Formula	Case	Theory	Remark	Result
a-InGaZnO (In:Ga:Zn = 1:4:1)	O atom (neighbours Ga at 1.93 Å (which has 4 O), Zn at 1.97 Å (4 O), In at 2.24 Å (5 O), In at 2.25 Å (4 O); 2.79 Å from the defect) at an O vacancy (charge 0; the missing O was bonded to 1 In and 2 Ga; nearest metals In at 1.1 Å, Ga at 1.5 Å, Ga at 3.2 Å, Ga at 3.3 Å and Ga at 3.4 Å), 1 eV broadening, energy scale calibrated to ZnO's measured peak	LAK with a full core hole on r2SCAN geometries	such values missed their lab check; a learned potential made the glass; includes a lasting rearrangement of the glass	onset of the O K-edge absorption (where the cross-section reaches 0.25 Mb) 531.79 eV; centroid of the O K-edge absorption (over 528 to 548 eV) 538.53 eV; peak energy of the O K-edge absorption (1st of 4 peaks) 533.0 eV; peak energy of the O K-edge absorption (2nd of 4 peaks) 534.4 eV; peak energy of the O K-edge absorption (3rd of 4 peaks) 538.1 eV; peak energy of the O K-edge absorption (4th of 4 peaks) 541.5 eV
amorphous In-Zn oxide (In:Zn = 1:5)	O atom (neighbours Zn at 1.96 Å (which has 4 O), Zn at 1.96 Å (4 O), Zn at 2.00 Å (4 O), Zn at 2.08 Å (5 O)), defect-free, quenched sample 5, 1 eV broadening, energy scale calibrated to ZnO's measured peak	r2SCAN with half a core hole	such values missed their lab check; a learned potential made the glass	onset of the O K-edge absorption (where the cross-section reaches 0.25 Mb) 531.99 eV; centroid of the O K-edge absorption (over 528 to 548 eV) 538.70 eV; peak energy of the O K-edge absorption (1st of 2 peaks) 535.7 eV; peak energy of the O K-edge absorption (2nd of 2 peaks) 542.9 eV
amorphous GaZnO_x (Ga/Zn = 1/2)	O atom (neighbours Ga at 1.84 Å (which has 5 O), Ga at 1.93 Å (6 O), Zn at 2.05 Å (4 O), Zn at 2.11 Å (4 O)), defect-free, quenched sample 5, 1 eV broadening, energy scale calibrated to ZnO's measured peak	r2SCAN with half a core hole	such values missed their lab check; a learned potential made the glass	onset of the O K-edge absorption (where the cross-section reaches 0.25 Mb) 532.50 eV; centroid of the O K-edge absorption (over 528 to 548 eV) 539.67 eV; peak energy of the O K-edge absorption (1st of 4 peaks) 534.9 eV; peak energy of the O K-edge absorption (2nd of 4 peaks) 539.6 eV; peak energy of the O K-edge absorption (3rd of 4 peaks) 542.2 eV; peak energy of the O K-edge absorption (4th of 4 peaks) 545.9 eV
amorphous In-Ga-Zn oxide (In:Ga:Zn = 2:2:1)	O atom (neighbours Ga at 1.96 Å (which has 4 O), Zn at 2.01 Å (4 O), Zn at 2.09 Å (4 O), In at 2.14 Å (5 O)), defect-free, quenched sample 5, 1 eV broadening, energy scale calibrated to ZnO's measured peak	LAK with a full core hole on r2SCAN geometries	such values missed their lab check; a learned potential made the glass	onset of the O K-edge absorption (where the cross-section reaches 0.25 Mb) 532.44 eV; centroid of the O K-edge absorption (over 528 to 548 eV) 538.11 eV; peak energy of the O K-edge absorption (1st of 3 peaks) 534.5 eV; peak energy of the O K-edge absorption (2nd of 3 peaks) 537.6 eV; peak energy of the O K-edge absorption (3rd of 3 peaks) 543.8 eV
amorphous GaZnO_x (Ga/Zn = 1/5)	O atom (neighbours Zn at 1.91 Å (which has 4 O), Zn at 1.99 Å (4 O), Zn at 2.02 Å (5 O), Zn at 2.03 Å (4 O); 3.3 Å from the defect) at an O vacancy (charge 0; the missing O was bonded to 2 Ga and 1 Zn; nearest metals Ga at 1.3 Å, Ga at 1.5 Å, Zn at 2.6 Å, Zn at 3.1 Å and Zn at 3.1 Å), 1 eV broadening, energy scale calibrated to ZnO's measured peak	r2SCAN with half a core hole	such values missed their lab check; a learned potential made the glass	onset of the O K-edge absorption (where the cross-section reaches 0.25 Mb) 532.27 eV; centroid of the O K-edge absorption (over 528 to 548 eV) 538.92 eV; peak energy of the O K-edge absorption (1st of 2 peaks) 535.2 eV; peak energy of the O K-edge absorption (2nd of 2 peaks) 545.5 eV
amorphous In-Ga-Zn oxide (In:Ga:Zn = 1:2:1)	O atom (of a hydroxyl; neighbours Zn at 2.06 Å (which has 4 O), In at 2.20 Å (6 O), In at 2.32 Å (6 O); H at 0.983 Å; 0.98 Å from the defect) at interstitial H (charge +1; as a hydroxyl; nearest metals Zn at 2.4 Å, Ga at 2.4 Å, In at 2.6 Å, In at 2.6 Å and In at 2.7 Å), 1 eV broadening, energy scale calibrated to ZnO's measured peak	LAK with a full core hole on r2SCAN geometries	such values missed their lab check; a learned potential made the glass	onset of the O K-edge absorption (where the cross-section reaches 0.25 Mb) 533.97 eV; centroid of the O K-edge absorption (over 528 to 548 eV) 539.08 eV; peak energy of the O K-edge absorption (1st of 2 peaks) 536.3 eV; peak energy of the O K-edge absorption (2nd of 2 peaks) 538.4 eV
a-InGaZnO (In:Ga:Zn = 3:1:2)	O atom (neighbours Zn at 2.04 Å (which has 4 O), In at 2.07 Å (6 O), In at 2.24 Å (5 O), In at 2.29 Å (5 O); 2.71 Å from the defect) at an O vacancy (charge 0; the missing O was bonded to 3 In; nearest metals In at 1.3 Å, In at 1.9 Å, In at 2.6 Å, In at 3.6 Å and Zn at 3.8 Å), 1 eV broadening, energy scale calibrated to ZnO's measured peak	r2SCAN with half a core hole	such values missed their lab check; a learned potential made the glass	onset of the O K-edge absorption (where the cross-section reaches 0.25 Mb) 530.72 eV; centroid of the O K-edge absorption (over 528 to 548 eV) 538.49 eV; peak energy of the O K-edge absorption (1st of 3 peaks) 533.5 eV; peak energy of the O K-edge absorption (2nd of 3 peaks) 539.0 eV; peak energy of the O K-edge absorption (3rd of 3 peaks) 546.0 eV
amorphous InGaO_x (In/Ga = 2/1)	O atom (neighbours Ga at 1.89 Å (which has 4 O), Ga at 1.95 Å (5 O), In at 2.11 Å (6 O)), defect-free, quenched sample 8, 1 eV broadening, energy scale calibrated to ZnO's measured peak	r2SCAN with half a core hole	such values missed their lab check; a learned potential made the glass	onset of the O K-edge absorption (where the cross-section reaches 0.25 Mb) 532.91 eV; centroid of the O K-edge absorption (over 528 to 548 eV) 538.86 eV; peak energy of the O K-edge absorption (1st of 2 peaks) 538.4 eV; peak energy of the O K-edge absorption (2nd of 2 peaks) 546.0 eV
amorphous In-Ga oxide (In:Ga = 1:2)	O atom (neighbours Ga at 1.91 Å (which has 4 O), Ga at 1.91 Å (5 O), In at 2.12 Å (6 O), In at 2.58 Å (6 O)), defect-free, quenched sample 4, 1 eV broadening, energy scale calibrated to ZnO's measured peak	r2SCAN with a full core hole	such values missed their lab check; a learned potential made the glass	onset of the O K-edge absorption (where the cross-section reaches 0.25 Mb) 532.51 eV; centroid of the O K-edge absorption (over 528 to 548 eV) 538.57 eV; peak energy of the O K-edge absorption (1st of 3 peaks) 534.4 eV; peak energy of the O K-edge absorption (2nd of 3 peaks) 537.4 eV; peak energy of the O K-edge absorption (3rd of 3 peaks) 539.5 eV
amorphous InGaO_x (In/Ga = 3/1)	O atom (neighbours Ga at 1.82 Å (which has 4 O), In at 2.23 Å (5 O), In at 2.24 Å (5 O)), defect-free, quenched sample 3, 1 eV broadening, energy scale calibrated to ZnO's measured peak	LAK with a full core hole on r2SCAN geometries	such values missed their lab check; a learned potential made the glass	onset of the O K-edge absorption (where the cross-section reaches 0.25 Mb) 531.53 eV; centroid of the O K-edge absorption (over 528 to 548 eV) 538.03 eV; peak energy of the O K-edge absorption (1st of 3 peaks) 533.9 eV; peak energy of the O K-edge absorption (2nd of 3 peaks) 536.8 eV; peak energy of the O K-edge absorption (3rd of 3 peaks) 542.4 eV
amorphous InZnO_x (In/Zn = 5/1)	O atom (neighbours In at 2.04 Å (which has 5 O), In at 2.07 Å (6 O), In at 2.11 Å (5 O)), defect-free, quenched sample 5, rearranged to a lower form, 1 eV broadening, energy scale calibrated to ZnO's measured peak	r2SCAN with half a core hole	such values missed their lab check; a learned potential made the glass	onset of the O K-edge absorption (where the cross-section reaches 0.25 Mb) 530.90 eV; centroid of the O K-edge absorption (over 528 to 548 eV) 538.62 eV; peak energy of the O K-edge absorption (1st of 4 peaks) 534.0 eV; peak energy of the O K-edge absorption (2nd of 4 peaks) 537.0 eV; peak energy of the O K-edge absorption (3rd of 4 peaks) 539.6 eV; peak energy of the O K-edge absorption (4th of 4 peaks) 542.4 eV
amorphous GaZnO_x (Ga/Zn = 5/1)	O atom (neighbours Ga at 1.81 Å (which has 4 O), Ga at 1.92 Å (5 O), Zn at 2.02 Å (4 O)), defect-free, quenched sample 5, 1 eV broadening, energy scale calibrated to ZnO's measured peak	r2SCAN with half a core hole	such values missed their lab check; a learned potential made the glass	onset of the O K-edge absorption (where the cross-section reaches 0.25 Mb) 532.16 eV; centroid of the O K-edge absorption (over 528 to 548 eV) 539.28 eV; peak energy of the O K-edge absorption (1st of 2 peaks) 534.7 eV; peak energy of the O K-edge absorption (2nd of 2 peaks) 540.2 eV